Computed values

homogeneous gas reaction SiH(CH3)3 + NH2 → SiH(CH2)(CH3)2 + NH3 (abstraction route); transition-state theory with Eckart tunneling on CCSD(T)//ωB97X-D3(BJ) (remark: this method's rates of abstraction were about tenfold off measurements); log10(k_∞/cm³ molecule⁻¹ s⁻¹) at 100 °C: -17.1; log10(k_∞/cm³ molecule⁻¹ s⁻¹) at 200 °C: -16.4; log10(k_∞/cm³ molecule⁻¹ s⁻¹) at 300 °C: -15.8; log10(k_∞/cm³ molecule⁻¹ s⁻¹) at 400 °C: -15.4
amorphous mixed oxide of indium, gallium and zinc in the atomic proportions 2:1:2, O atom (bonded to 2 In and 1 Zn; 3.36 Å from the defect) at interstitial H (charge +1; as a hydroxyl; nearest metals In at 2.6 Å, In at 2.7 Å, Ga at 2.7 Å, In at 2.8 Å and In at 3.0 Å); HSE06 on r²SCAN geometries (remark: such values missed their lab check; a learned potential made the glass); ¹⁷O quadrupolar coupling constant C_Q: 5.34 MHz
baddeleyite-type hafnium(IV) oxide, pair made of substitutional Y on the Hf site and substitutional F on the O site (Y_Hf–F_O), charge -1, spin 1/2, on the O site with 3 Hf at a mean 2.08 Å, about C1 symmetry, nucleus: Hf with 7 O at 2.04 to 2.26 Å, 5.65 Å from the atom with the most spin; HSE06 hybrid DFT (remark: hardly checked against measurements for such a metal; the orbital term is left out, and may be large; the isotropic part lacks core polarization); Hf-177 isotropic HFCC: 17.8 MHz; axial part (A∥ − A_iso)/2 of the ¹⁷⁷Hf hyperfine tensor: -0.43 MHz
N_O defect near the interface between amorphous Al2O3 and the amorphous InGa3Zn2O8 beneath it, distance to interface 1 = 5.2 Å, in a-Al2O3, Al coordination number 4; r2SCAN meta-GGA (remark: one site in one model; not converged with the cell's size; the same calculation in HSE06 missed its lab check); (+1/0) charge transition level above the VBM of amorphous InGa3Zn2O8: 0.74 eV
zinc-blende SiGe [F-43m], Pd on Si's site, an ordered alloy, charge +1, spin 1/2, about C3v symmetry, nucleus: Si with 4 Ge at 2.39 to 2.41 Å, 6.19 Å from the atom with the most spin, mean of 3 alike; PBEsol on HSE06 geometries (remark: sensitive to the k-mesh; the isotropic part lacks core polarization); isotropic hyperfine constant a(²⁹Si): -18.7 MHz; b(²⁹Si) (A∥ = a + 2b): -4.12 MHz
a-GaZnO (Ga:Zn = 2:1), O atom (neighbours Ga at 1.86 Å (which has 4 O), Ga at 1.87 Å (4 O), Ga at 1.92 Å (4 O); 3.98 Å from the defect) at an O vacancy holding one H (charge +1; as H on metal; the missing O was bonded to 2 Ga and 1 Zn; nearest metals Ga at 1.7 Å, Zn at 2.0 Å, Ga at 2.5 Å, Zn at 2.9 Å and Ga at 3.1 Å); HSE06 ΔSCF on r²SCAN geometries (remark: not checked against measurements; a learned potential made the glass; includes a lasting rearrangement of the glass; without the cell's charged background, about 0.2 eV higher per unit of positive charge); ΔBE(O 1s) relative to the O mean in the defect-free film: 0.47 eV
vapor-phase abstraction reaction of IrH(PF3)4 with chlorine atoms producing Ir(PF3)4 and HCl; ωB97X-D3(BJ); entropy change of the reaction at 298 K and 1 bar: 27.7 J/(mol K); zero-point energy correction to the reaction enthalpy: -4.5 kJ mol⁻¹
SiO2/Si0.75Ge0.25(110) strained to Si, added F atom (bonded to 1 Si at 1.59 Å; 2.1 Å into the amorphous SiO2 from the interface) at a Si dangling bond (backed by two O and one Si) with added F (charge 0; 1.7 Å into the amorphous SiO2 from the interface) in a stack; PBEsol ΔSCF on HSE06 geometries (remark: atoms' shifts narrowly missed their lab check; one small model of the interface); fluorine 1s core-electron binding energy (ref. Si0.75Ge0.25 VBM, single-line experimental calibration): 686.13 eV
Hf0.5Zr0.5O2 + 12.5 at.% Ga (cation basis), orthorhombic Pbca, antipolar, with 3.12% of O sites empty to balance the dopant charge, on a (001) polar-phase template at 0% epitaxial strain, in its own energetically favored orientation, one Hf14Zr14Ga4O62 quasirandom configuration; r²SCAN+rVV10; effective coordination number around O: 3.3; average bond length of O: 2.116 Å
copper (111) (clean starting surface, added nitrogen coverage 18.2 nm⁻²), recoil ejection of N from the surface, outermost surface N, 4-fold coordinated to Cu, one run after a 6.513 eV kick straight out along the normal, lateral cell area 0.66 nm², 0 K; r²SCAN molecular dynamics; force on N at 5.82 fs (positive back toward the surface): 3.16 eV/Å; force on N at 12.54 fs (positive back toward the surface): 3.78 eV/Å; force on N at 19.73 fs (positive back toward the surface): 3.11 eV/Å; force on N at 31.34 fs (positive back toward the surface): 0.83 eV/Å; force on N at 45.14 fs (positive back toward the surface): 0.39 eV/Å; force on N at 60.3 fs (positive back toward the surface): 0.12 eV/Å
β-Si3N4(0001) functionalized with NH2 at 6.0/nm² and NH at 6.0/nm², band of the twist of NH2 bonded to Hf and Si (mixed with the rock of NH2 bonded to Si; the higher in wavenumber of 2 such; one mode per cell) at the reacting site after the step N-H* + N-Hf(NH2)3* → (N)2Hf(NH2)2* + NH3 (earlier: HfCl4 binds at N-H and loses Cl as HCl, then NH3 replaces the grafted group's Cl with NH2, releasing HCl (three times)), 1.5 nm² supercell; DFT (PBEsol) (remark: not checked against measurements; the product may have lower forms; rough, from few k-points); total in-plane IR intensity per cell (both components added): 47 km/mol
Nb segregated to the coincidence interface between Cu(111) and Ru(0001), most stable site, one solute atom per 0.72 nm², matched at 13:12 surface cells, rotated by 16.1°, Ru strained by -2.7% and -2.7%; r2SCAN meta-GGA (remark: an idealized interface, with no sites tried inside the Ru); d_min(Nb-Ru) at the Nb solute: 2.33 Å; d_min(Nb-Cu) at the Nb solute: 2.60 Å; Bader charge of the Nb solute: 1.20 e; Voronoi atomic volume of segregated Nb: 13.6 Å^3
hydrogenated amorphous silicon-carbon alloy (a-SiC:H) with 42 at.% H (model composition Si40C44H60), reaction Si-CH3 + H2S → Si-SH + CH4 of one molecule with one Si-CH3 bond, at the bond with the most stable TS found; rev-vdW-DF2 on r²SCAN+rVV10 geometries (remark: barely checked against measurements; the glass is a bond-switching model; probably about 0.2 eV too low, to judge by coupled cluster on molecules); reaction barrier measured from the molecule's most stable state beside the bond: 1.78 eV
CHOH adsorbed on Ru(10-15) precovered with 1.2 chd per nm², 1.69 nm² cell, chd: 1,3-cyclohexadiene; RPBE//rev-vdW-DF2 (remark: the same calculation in rev-vdW-DF2 missed its lab check on clean surfaces; the clean surface's cell may differ in width); change in E_ads with respect to the pristine surface (positive = less strongly bound): 0.01 eV
amorphous In-Ga oxide (In:Ga = 2:1), O atom (bonded to 4 In at 2.06 to 2.36 Å), defect-free, quenched sample 4; HSE06 on r²SCAN geometries (remark: such values missed their lab check; a learned potential made the glass); ¹⁷O quadrupolar coupling constant C_Q: 1.53 MHz
β-gallium sesquioxide, pair made of interstitial Li and substitutional C on the O site (Li_i–C_O), charge 0, spin 1/2, on the O site with 4 Ga at a mean 2.01 Å, about C1 symmetry, nucleus: O with 3 Ga at 1.84 to 1.96 Å, 3.03 Å from the atom with the most spin; DD-PBE0 on HSE06 geometries (remark: this charge is never the stable one); ¹⁷O isotropic hyperfine coupling constant: -20.9 MHz; anisotropic part b of the ¹⁷O hyperfine interaction (A∥ = a_iso + 2b): -4.56 MHz; ¹⁷O quadrupolar coupling constant C_Q: 6.75 MHz; Voronoi spin population of the atom: 0.027 electrons
the gas-phase oxygen transfer Rh(acac) + N2O → RhO(acac) + N2, acac: acetylacetonate; transition-state theory with Eckart tunneling on ωB97M-V//ωB97X-D3(BJ) (remark: this method missed its lab check on rates; a ground state's spin is unsure; a lower saddle may exist; a far lower saddle may exist); log10 of the reaction efficiency k/k_coll at 100 °C in the high-pressure limit: -6.8; log10 of the reaction efficiency k/k_coll at 200 °C in the high-pressure limit: -6.3; log10 of the reaction efficiency k/k_coll at 300 °C in the high-pressure limit: -6.0; log10 of the reaction efficiency k/k_coll at 400 °C in the high-pressure limit: -5.8
the reaction CH3C(CH)O* → CH2C(CH)O* + H* on Al/Cu-terminated η2-CuAl(001) (axes b < c < a); harmonic transition-state theory on optB88-vdW//rev-vdW-DF2 (remark: the same calculation in rev-vdW-DF2 missed its lab check on barriers); log10 k_fwd (s⁻¹) at 200 °C: -0.8; log10 k_fwd (s⁻¹) at 300 °C: 1.4; log10 k_fwd (s⁻¹) at 400 °C: 3.0; log10 of the reverse rate coefficient in s⁻¹ per surface site at 300 °C, for unit coverages of the reacting species: 3.9
ordered Hf0.5Zr0.5O2 [No. 7], pair made of substitutional F on the O site and substitutional F on the O site (F_O–F_O), polar orthorhombic phase, Hf and Zr in alternate (001) planes, charge +1, spin 1/2, on the O site with 1 Hf and 2 Zr at a mean 2.11 Å and the O site with 2 Hf and 1 Zr at a mean 2.11 Å, about C1 symmetry, nucleus: Hf with 7 O at 2.06 to 2.32 Å, 3.27 Å from the atom with the most spin; HSE06 hybrid DFT (remark: hardly checked against measurements for such a metal; this charge is never the stable one; the isotropic part lacks core polarization); Hf-177 isotropic HFCC: -10.9 MHz; axial part (A∥ − A_iso)/2 of the ¹⁷⁷Hf hyperfine tensor: 1.56 MHz
H-covered diamond(001)-2×1, neutral Ge atom on C's site, 1.01 nm² cell; RPBE//r²SCAN+rVV10 (remark: r2SCAN+rVV10 missed its lab check); segregation energy from the ninth to the top atomic layer, negative if favourable: -4.62 eV; E_seg, 9th → 2nd layer (negative if favorable): -2.81 eV; energy change on moving the atom from the ninth to the third layer, between dimer rows: -2.17 eV; ΔE(9→3) under a dimer row, negative when favorable: 0.14 eV; segregation energy from the ninth to the fourth atomic layer (between the dimer rows), negative if favourable: -1.31 eV; segregation energy to the 4th atomic layer from the 9th, under a dimer row (negative = energetically favored): 0.90 eV
a-InZnO (In:Zn = 2:1), O atom (neighbours Zn at 1.98 Å (which has 4 O), Zn at 2.00 Å (4 O), Zn at 2.16 Å (4 O), In at 2.20 Å (5 O); 1.61 Å from the defect) at an O vacancy (charge +2; the missing O was bonded to 1 In and 3 Zn; nearest metals Zn at 1.8 Å, Zn at 2.0 Å, In at 2.7 Å, Zn at 2.7 Å and In at 3.3 Å); r2SCAN meta-GGA (remark: not checked against measurements; a learned potential made the glass; without the cell's charged background, about 0.2 eV higher per unit of positive charge; with the core hole its sign may differ); O 1s binding energy shift in the initial-state approximation, relative to the O mean in the pristine film: 0.81 eV; initial-state oxygen 1s core-electron binding energy minus that of the same atom without the defect: 0.81 eV
diamond-cubic germanium [No. 227], pair made of interstitial F and a Ge vacancy (F_i–V_Ge), at the measured lattice, charge 0, spin 1/2, about Cs symmetry, nucleus: Ge with 4 Ge at 2.43 to 2.45 Å, 2.43 Å from the atom with the most spin; DD-PBE0 on HSE06 geometries (remark: sensitive to the k-mesh); Voronoi spin population of the atom: 0.054 electrons
bare W(110), surface W atom (bonded to H and 10 W, and to Si of the adsorbate; level with the adsorbate-free surface's top heavy atom; one of 2 alike) beside intact adsorbed SiH2I2, coverage 0.88 per nm²; r²SCAN+rVV10 (remark: at best metastable, as a reacted form is lower); tungsten–hydrogen bond length: 1.85 Å; length of the shortest tungsten–tungsten bond: 2.68 Å; longest W–W bond length: 3.27 Å; bond length between surface W and adsorbate Si: 2.47 Å
diffusion of the Al self-interstitial along the coincidence interface of NiAl(110) with Ta-terminated WC-type TaN(0001), 13:20 heterointerface supercell, azimuthal angle 16.1°, misfit strain of 1.5% and -0.6% accommodated in TaN; r2SCAN meta-GGA (remark: this method missed its lab check; an idealized interface; a path might leave an antisite behind; the defect's lowest form includes an antisite, and might come apart); excess migration barrier over bulk for the easiest direction: 1.35 eV; migration barrier in the easiest direction minus the bulk's, plus the segregation energy: -2.12 eV
aqueous cleavage of the Si-Ge bond of SiH-Ge at a corner of a ten-atom cage cut from silicon and capped with H, as on a (111) face, with Si elsewhere (a cluster model of SiGe) by HF, 3 additional explicit water molecules, 1 M etchant, associative mechanism; ωB97M-V/SMD//B3LYP-D4 (remark: this method missed its lab check; the change with temperature is unreliable; rough, as its top isn't a saddle; ωB97M-V's barriers for Ge and SiGe are far above those from measured etch rates); maximum Gibbs energy rise from the reactants or any minimum to a later transition state at 80 °C: 121.9 kJ mol⁻¹; per-bond log10 TST rate (rate in s⁻¹) for 1 M etchant at T = 80 °C: -5.2
oxygen vacancy with an added nitrogen atom near the interface of orthorhombic Hf0.5Zr0.5O2(100) deposited on amorphous Al2O3, in the amorphous Al2O3, 0.0 Å away from interface 1; HSE06 hybrid DFT (remark: one site in one model; this method missed its lab check); E(+2/+1) − E_v, orthorhombic Hf0.5Zr0.5O2: 1.87 eV; E(+1/0) − E_v, orthorhombic Hf0.5Zr0.5O2: 2.40 eV; E(0/-1) − E_v, orthorhombic Hf0.5Zr0.5O2: 2.45 eV
hydroxylated rutile SnO2(110) with terminal OH at 4.7 nm⁻² and bridging OH at 4.7 nm⁻², reaction O-Sn(NMe2)3* + O3 → O-Sn(NMe2)2(NMeCH2-OOOH)* (oxidant's insertion; following O-H* + Sn(NMe2)4 → O-Sn(NMe2)3* + HNMe2; the grafted Sn is bonded to one O and one OH of the surface), surface cell area 1.29 nm²; rev-vdW-DF2//r²SCAN+rVV10 (remark: not checked against measurements; one determinant describes ozone poorly; sensitive to the slab's thickness; the starting surface has a lower form); E_a (relative to an intermediate): 0.31 eV; E_TS − E(separated reactants): -0.69 eV; reverse activation barrier, largest minimum-to-saddle rise: 1.82 eV
clean (111) surface of aluminum, band of the Al-Si stretch of Si bonded to Al and three C (mixed with the motion of the slab's own bonds; 2 modes per cell) at the reacting site before the step SiMe3* → SiMe2* + Me* (earlier: SiMe3(NMe2) dissociates at its bond to NMe2), 1.1 nm² supercell; rev-vdW-DF2 (remark: not checked against measurements); out-of-plane IR intensity per cell: 1.1 km/mol
amorphous mixed oxide of indium, gallium and zinc in the atomic proportions 10:1:1, In atom (bonded to 6 O; to 5 O without the defect; 2.54 Å from the defect) at interstitial H (charge +1; as a hydroxyl; nearest metals In at 2.5 Å, In at 2.6 Å, In at 2.6 Å, In at 2.8 Å and In at 3.1 Å); r2SCAN meta-GGA (remark: not checked against measurements; a learned potential made the glass; includes a lasting rearrangement of the glass; without the cell's charged background, about 0.2 eV higher per unit of positive charge; with the core hole its sign may differ); In 1s binding energy shift in the initial-state approximation, relative to the In mean in the pristine film: -0.06 eV; initial-state indium 1s core-electron binding energy minus that of the same atom without the defect: -0.02 eV
surface Mo vacancy on C11b MoSi2(110) with Mo/Si termination, ideal, unreconstructed surface; DFT (PBEsol) (remark: not checked against measurements; this ideal face wouldn't be stable in equilibrium; may not be converged with the cell's size); effective formation energy (stoichiometric bulk reference, 300 °C): 0.08 eV
amorphous SiO2 slab bearing 4.1 OH per square nanometer of surface, band of the rock of CH3 bonded to O (mixed with the bend of OH bonded to Si; 7 modes per cell) at the reacting site before the step O-H* + O-Hf(OMe)3* → (O)2Hf(OMe)2* + MeOH (earlier: Hf(OMe)4 monomer binds at O-H and loses OMe as MeOH), 1.5 nm² supercell; r²SCAN+rVV10 (remark: such values missed their lab check in r2SCAN+rVV10; one small patch, and a learned potential made the glass); harmonic band position averaged over modes with intensities as weights: 1187 cm^-1; harmonic frequency ω of the deuterated analog (D for H): 905 cm^-1
clean InN(10-10), reaction PH3(g) → PH2* + H* (dissociative adsorption; PH2 goes to the N atom and H to the In atom) at two bonded surface atoms (bare In and bare N), 1.61 nm² cell; HSE06-D3(BJ)//r²SCAN+rVV10 (remark: r2SCAN+rVV10 missed its lab check on barriers); activation barrier relative to the adsorbed state: 0.73 eV; E_TS − E(separated reactants): -0.51 eV; reverse barrier: 1.88 eV